Calculated properties

| Compound | Symmetry | System | Theory | Remark | Result |
|---|---|---|---|---|---|
| monoclinic MoCs₂O₂S₂ | C2/c, No. 15 | (001) face, t_film = 13.1 Å | DFT (PBEsol) | - | electron affinity 3.21 eV |
| tetragonal Sc₂GeO₅ | I4₁/amd, No. 141 | - | r2SCAN meta-GGA | - | bulk modulus B 164 GPa |
| rhombohedral NbHf₂TiC₄ | R3m, No. 160 | - | DFT (PBEsol) | - | density of electronic states g(E) within roughly 0.2 eV on either side of the Fermi level 0.241 states/eV per atom; G_VRH 201.4 GPa; E_VRH 483.5 GPa; c11 531.6 GPa; c12 129.8 GPa; c13 147.2 GPa |
| Ta3Nb5N6 | Amm2 | - | PET-OMat-S (machine-learned potential) | - | volume 12.2 Å³ per atom |
| monoclinic ytterbium oxychloride (YbOCl) | C2/m, No. 12 | - | rev-vdW-DF2 | - | volume 18.2 Å³ per atom |
| B4NP2As | Cm | (010) surface, 7.6 Å film | TM | - | electron affinity 4.47 eV |
| cubic RhSr₂ | Fm3̄m, No. 225 | - | HSE06 hybrid DFT | doubtful: it includes the strain energy of another functional's geometry | heat of formation -0.14 eV atom⁻¹ |
| Cs2OsCl5Br | I4mm | - | DFT (PBEsol) | - | isotropic aggregate VS 1.190 km/s; Debye temperature (elastic) 127.3 K |